DFT-PBEsol predicts that As substituting for Te in a sheet of MoTe2 (4.17% As) (remark: doubtful) has a work function Φ of 4.9 eV.
BLYP predicts that the (311) face of fcc Ag (12.5 Å thin film) has a work function Φ of 3.9 eV. Experimentally, Ag (Fm-3m) has a work function of 4.7 eV (photoelectric).